Compound, Case, Method, Remark, Vertical (0 → +1) level relative to the valence band maximum of 4H-SiC [eV], Energy gained by relaxing the defect in charge state +1 from the geometry of charge state 0 [eV], "Offset ΔQ of the potential energy minima in the configuration coordinate diagram, +1/0 [amu^½ Å]"
"threefold-coordinated Si atom with one dangling bond and three C neighbours, near the interface between SiO2 and 4H-SiC(1-100)", d = 0.4 Å into 4H-SiC from interface 2, DFT-HSE06, one site in one model; a nearby site is lower; a lower state of another sort isn't counted; this method failed its lab check; includes rebonding, 0.59, 1.82, 5.9